Calculated properties

With transition-state theory on r2SCAN+rVV10, we obtain for the reaction Si-O + CH3OH → Si-OCH3 + H-O of one molecule with one Si-O bond in glassy SiO2 (at one 1.62 Å bond picked for a low product, with the attacked Si bonded to 4 O, and the leaving O to 2 Si at an angle of 143° to the bond) (remark: not checked against measurements; a learned potential made the glass; no tunnelling or back reaction) a log10(A/s⁻¹) at 900 °C (ZPE term included in A) of 13.1.
With rev-vdW-DF2, we obtain for CH3Br adsorbed on the Si-terminated (112) surface of tetragonal WSi2 (remark: this method missed its lab check on binding energies) a harmonic ΔG_ads at 200 °C, 10 Pa of 0.63 eV, a harmonic ΔG_ads at 300 °C, 10 Pa of 0.83 eV and a harmonic ΔG_ads at 400 °C, 10 Pa of 1.04 eV.
Calculations on the initial uptake of bis(ethylcyclopentadienyl)ruthenium after the inhibitor butylphosphonic acid (100 Pa; a layer with a one-molecule gap in each cell wherever it stays) on clean Ru(0001) vs. amorphous Al2O3 with 7.2 OH/nm² (precursor at 10 Pa) with transition-state theory on r2SCAN+rVV10 (no better than guessing on published processes) (remark: this method missed its lab check on sticking probabilities; first steps on ideal surfaces, not a film's selectivity; one patch of a glass that a learned potential made; the slab has a lower form; this approach missed its lab check on selectivity; uptake on Ru(0001) is rough) yield a log10 of the ratio of the uptake rate on Ru(0001) to that on Al2O3 at 150 °C of 5.1.
Calculations on the formation of rearranged Pt(O2CH)⁻ and neutral O2CH by DEA to gaseous Pt(O2CH)2 with r2SCAN-D4//ωB97X-D3(BJ) (remark: not checked against measurements) yield a thermochemical threshold at 0 K of 2.34 eV.
With scalar-relativistic MP2, we obtain for an isolated pair of neutral Ge and Pd atoms (lowest electronic state found, head-on collision, by centre-of-mass energy) (remark: not checked against measurements) a closest-approach distance at 1 eV of 1.703 Å, a closest-approach distance at 3 eV of 1.645 Å, a closest-approach distance at 10 eV of 1.514 Å, a closest-approach distance at 30 eV of 1.335 Å, a closest-approach distance at 100 eV of 1.100 Å and a closest-approach distance at 300 eV of 0.868 Å.
Calculations on Al substituting for one Si atom at a depth of 3.1 Å in Si-terminated C54 TiSi2(111) (axes a < b < c) with RPBE on rescaled rev-vdW-DF2 geometries (remark: the same calculation in rev-vdW-DF2 missed its lab check on pure metals; the clean surface is partly reconstructed) yield a substitutional formation energy E_form (Al supplied by solid aluminum, Si removed to solid silicon) of 0.18 eV and an E_seg (vs. equivalent site 4.4 Å deep, negative when this site is preferred) of -0.10 eV.
With B2GP-PLYP-D3(BJ)//ωB97X-D3(BJ), we obtain for gaseous SnMe3(CF3) (name: trimethyl(trifluoromethyl)tin) (remark: not checked against measurements; the ion is at best metastable) a vertical detachment energy (VDE) of the anion of 1.56 eV.
Calculations on an isolated neutral P–Mo atom pair (lowest electronic state found, relative to the separate atoms) with scalar-relativistic Hartree-Fock (remark: not checked against measurements) yield an interatomic potential energy U(r) at r = 0.5 Å of 1193.4 eV, an interatomic potential energy U(r) at r = 0.6 Å of 683.3 eV, an interatomic potential energy U(r) at r = 0.7 Å of 424.2 eV, an interatomic potential energy U(r) at r = 0.8 Å of 273.0 eV, an interatomic potential energy U(r) at r = 0.9 Å of 176.6 eV and an interatomic potential energy U(r) at r = 1 Å of 114.1 eV.
With r2SCAN ΔSCF, we obtain for an O atom (of a hydroxyl; neighbours Ga at 1.95 Å (which has 3 O), In at 2.14 Å (6 O); H at 1.008 Å; 1.01 Å from the defect) at interstitial H (charge -1; as a hydroxyl; nearest metals Ga at 2.4 Å, In at 2.5 Å, Ga at 2.8 Å, Ga at 2.9 Å and In at 3.0 Å) in a-In–Ga–Zn–O with cation ratio In:Ga:Zn = 1:2:1 (remark: a learned potential made the glass; it may ionize in a larger cell; metals trap two of the electrons, and in HSE06 such forms are almost never as stable as charge +1; includes a lasting rearrangement of the glass; without the cell's charged background, about 0.2 eV higher per unit of positive charge) an O 1s chemical shift in binding energy, referenced to the average of all O sites in the defect-free film of 0.71 eV.
Calculations on an O atom (bonded to 2 In and 1 Zn at 1.89 to 2.06 Å) in amorphous InGaZnO4 with a low mass density of 5.24 g cm⁻³ (defect-free, quenched sample 3) with r2SCAN (remark: such values missed their lab check; a learned potential made the glass) yield a ¹⁷O quadrupole coupling constant (C_Q) of 3.99 MHz and an EFG tensor asymmetry of 0.08.
Calculations on rhenium in an interstitial position in diamond cubic Si in Fd-3m (net spin 0 μB at charge +1 and 1 μB at charge 0) with HISS (remark: this method missed its lab check) yield a (+/0) donor level above the valence band of 1.01 eV and a donor ionization energy (+/0) of 0.41 eV. When Si (Fd-3m) is measured, the defect level below the conduction band is 0.35 eV (for Re, donor, interstitial, DLTS) and the defect level below the conduction band is 0.35 eV (for Re, donor, probably interstitial).
With PBE0-D3(BJ)//ωB97X-D3(BJ), we obtain for gaseous PbBr⁻ (triplet, anion of: lead monobromide) (remark: the singlet is spin-contaminated, so the true gap is probably about twice this) a triplet-to-singlet electronic energy change of 0.24 eV.
Calculations on a shorted thin-film capacitor of wurtzite-structured GaN(0001) with Ta-terminated TaN(111) as top and bottom electrodes (8 cation planes thick, rock-salt TaN strained to fit the film, single domain) with self-consistent HSE06 on r2SCAN+rVV10 geometries (remark: the same calculation in HSE06 missed its lab check; an interface reacted; a band edge is near the Fermi level in r2SCAN+rVV10, so carriers may spill into the film; in GaN, electron barriers came out too high and hole barriers too low; a hybrid is unreliable in the metal) yield a Schottky barrier for electrons Φ_Bn (P away from the contact) of 0.87 eV, an electron Schottky barrier height with polarization pointing toward the interface of 0.55 eV, a Schottky barrier for holes Φ_Bp (P away from the contact) of 2.40 eV and a hole SBH at the interface on the head side of the polarization vector of 2.72 eV.
With rev-vdW-DF2, we obtain for Al(dmap) adsorbed on Al-terminated θ-CuAl2(001) (dmap: 1-dimethylamino-2-propoxide) a nearest-neighbour Al_ads–Cu_surf distance of 2.55 Å, a minimum Al-Al bond length between adsorbate and surface of 2.62 Å, a nearest-neighbour O_ads–Al_surf distance of 1.89 Å, a longest C-C bond length in the adsorbate of 1.53 Å, a d(Al–O) in the adsorbate of 1.89 Å and a d(C–O) in the adsorbate of 1.43 Å.
With r2SCAN + transition-state theory with a kT/h prefactor, we obtain for a Si dangling bond (backed by three Si, a centre of the Pb family) near the interface of SiO2 on a Si(110) substrate (0.9 Å into the Si from interface 1, total charge 0, reaction: Si• + H2O → Si-OH + H) (remark: one path at one site in one model; the bonds that change differ from those named; the released atom ends up bonded, not free; not checked against measurements) a log10(k_rev/s⁻¹) with zero-point energy correction at 125 °C of 2.0 and a log10(k_rev/s⁻¹) with zero-point energy correction at 400 °C of 6.7.
With r2SCAN+rVV10, we obtain for a gain peak (mostly the Si-H stretch of SiH bonded to Ge and two Si) in the infrared difference spectrum (after less before, reacting groups only, field normal to the surface, 20 cm-1 line width) of the step AsH3(g) → AsH2* + H* (at the two atoms of one dimer (bare Si and bare Si)) on clean Si0.5Ge0.5(001)-2×1 (2.5 nm² cell) (remark: not checked against measurements; this method's intensities are noisy on Si and Ge, and weak ones by twofold or more; the product may have lower forms) a per-cell gain in infrared absorption intensity, given as that of one equally tall line of 15 km/mol.